Calculated properties

| Crystal | Symmetry | Case | Theory | Remark | Result |
|---|---|---|---|---|---|
| LiHoO2 | R-3m, rhombohedral | - | DFT-PBEsol | - | formation energy from the elements -2.80 eV per atom |
| Sc6Pd2Ga3Sn | I4mm | - | MACE-MPA-0 (machine-learned potential) | - | mean atomic volume 19.4 Å3/atom |
| MnFe8Pd2Ni | Pmm2, orthorhombic | [001] axis strained uniaxially by +2.4% | DFT-HSE06 | - | net spin moment 2.46 Bohr magnetons per atom |
| Rb3K2AgSb2 | R-3m | - | DD-RSH-CAM+SOC | - | calculated smallest valence-to-conduction band gap at the same k-point 1.749 eV |
| W2S3 | P21/m | +1% biaxial strain in the (001) plane | GFN1-xTB (tight binding) | - | mean atomic volume 17.3 Å3/atom |
| Au5Co | Cmmm, orthorhombic | (110)-layered antiferromagnetic order | DFT-PBEsol | - | ρ_calc 17.97 g cm⁻³; average nearest-neighbor distance ⟨d_NN⟩ 2.792 angstrom |
| LuMn4Cu3O12 | Im-3, cubic | - | DFT-PBEsol | doubtful | formation energy from the elements -1.66 eV per atom |
| AuNi2InSb | P3m1 | - | DFT-HSE06 | - | DOS within ~0.2 eV of E_F 0.290 states/eV per atom |
| TiCoAl2 | P4/mmm | - | MACE-MPA-0 (machine-learned potential) | - | min. optical phonon freq. at Γ (imag. as negative) 172.4 1/cm |
| ScAuGa | P-62m | - | TM | - | DOS within ~0.2 eV of E_F 0.265 states/eV per atom |
| Pb2GaO3Br | P4/nmm, tetragonal | 9 GPa | DFT-r2SCAN | - | calculated band gap E_g 1.98 eV |
| Ti2NbSiGe5 | C2, monoclinic | 2 GPa | MS-PBEl | - | calculated band gap E_g 0.00 eV |
| double perovskite Ba2CdWO6 | - | - | DFT-PBEsol | - | compression modulus 134 GPa |
| BaY2Se3 | P-3m1, trigonal | atomic ordering with P-3m1 symmetry | SevenNet-0 (machine-learned potential) | - | compression modulus 54 GPa |
| V5Nb3 | P4/mmm, tetragonal | - | DFT (LDA) | - | DOS within ~0.2 eV of E_F 1.624 states/eV per atom |
| MoGe3S4Se4 | P3m1, trigonal | - | SCAN+rVV10 | - | DOS within ~0.4 eV of E_F 0.310 states/eV per atom |